crystal; symmetry; functional; remark; formation energy [eV per atom]
orthorhombic GeO₄Te; Cmmm, no. 65; PBEsol; -; -1.16
tetragonal BaO₂SSn; P4/mmm, no. 123; PBEsol; -; -1.69
ZrWN2; P3m1; PBE; -; -0.72
cubic Br₆Na₂Os; Fm-3m, no. 225; MACE-MPA-0 (machine-learned potential); -; -0.87
orthorhombic AlI₂Pb₂Pd₃; Imm2, no. 44; r²SCAN+rVV10; doubtful: it includes the strain energy of another functional's geometry; -0.35
BaAu4As2; R-3m; PBE; -; -0.32
trigonal ordered MoS₀.₅Se₁.₅; P3m1, no. 156; PBEsol; doubtful: it includes the strain energy of another functional's geometry; -0.81
rhombohedral C₃Ge₂Si₃Sn₂; R3m, no. 160; LDA; -; 0.35